{"formula": "CHOH adsorbed on Ir(211) precovered with 1.6 (MeCp) per nm²", "case": "1.82 nm² cell", "xc": "rev-vdW-DF2", "shortest bond from adsorbate C to surface Ir [Å]": 2.08, "C-H bond length within the adsorbate [Å]": 1.10, "C-O bond length within the adsorbate [Å]": 1.37, "O-H bond length within the adsorbate [Å]": 0.99}